Calculations on monoclinic Ag₂MgGeS₄ (Pc) (bands: hse06, direction: fastest, kelvin: 300, field: 100, length: 50) with ensemble Monte Carlo (on r2SCAN's valleys corrected by HSE06) yield a maximum drift velocity of electrons of 1.59 10⁷ cm/s, a field at which electrons reach 90% of their maximum velocity of 56 kV/cm, a field at the electrons' peak velocity of 76 kV/cm, a fall of the electrons' velocity between the field of its maximum and twice that field of 28 %, a drift velocity of electrons at 100 kV/cm of 1.49 10⁷ cm/s and a mean energy of electrons at 100 kV/cm of 0.355 eV.
Calculations on orthorhombic CdSiN₂ (Pna2₁) (bands: hse06, direction: fastest, kelvin: 300, field: 100, length: 50, height: 1.46) with ensemble Monte Carlo (on r2SCAN's valleys corrected by HSE06, with an input set by hand) (remark: with an input chosen by hand, still rising where the simulation ends) yield a maximum drift velocity of electrons of 2.43 10⁷ cm/s.
With ensemble Monte Carlo (on r2SCAN's valleys corrected by HSE06), we obtain for orthorhombic MgGa₂SiN₄ (Pmn2₁) (bands: hse06, direction: fastest, kelvin: 300, field: 300, length: 50) a maximum drift velocity of electrons of 2.75 10⁷ cm/s, a field at which electrons reach 90% of their maximum velocity of 230 kV/cm, a field at the electrons' peak velocity of 330 kV/cm, a fall of the electrons' velocity between the field of its maximum and twice that field of 33 %, a drift velocity of electrons at 300 kV/cm of 2.73 10⁷ cm/s and a mean energy of electrons at 300 kV/cm of 0.369 eV.
With ensemble Monte Carlo (on r2SCAN's valleys corrected by HSE06), we obtain for CuAu-I Ga₀.₅Al₀.₅As (bands: hse06, direction: fastest, kelvin: 300, field: 100, length: 50) a maximum drift velocity of electrons of 1.20 10⁷ cm/s, a field at which electrons reach 90% of their maximum velocity of 11 kV/cm, a fall of the electrons' velocity between the field of its maximum and twice that field of 9 %, a drift velocity of electrons at 100 kV/cm of 0.99 10⁷ cm/s, a mean energy of electrons at 100 kV/cm of 0.373 eV and a mean velocity of electrons over their first 50 nm at 100 kV/cm of 1.88 10⁷ cm/s.